monoclinic AlGa2NP2 [#8], neutral Ga-on-Al antisite (next to 1 N), 36-atom supercell; r²SCAN+rVV10; calculated widest gap near the Fermi level: 0.256 eV; calculated gap between filled and empty levels: 0.256 eV
Mg3Y3Au2Al [P31m], Ca substituting for Mg, 1 in 9; r²SCAN; mean distance from the doped site to its 12 nearest neighbours: 3.314 Å; change in volume per atom: 2.101 %
BaBiBO4 [C2/m]; SCAN; calculated widest gap near the Fermi level: 3.326 eV; calculated gap between filled and empty levels: 3.326 eV
cubic AuRuNb6 [#200], substitutional Ag on the Ru site, 1/4 substitution; r²SCAN; lattice constant a: 5.191 Å; mean distance from the doped site to its 12 nearest neighbours: 2.943 Å; change in volume per atom: 0.732 %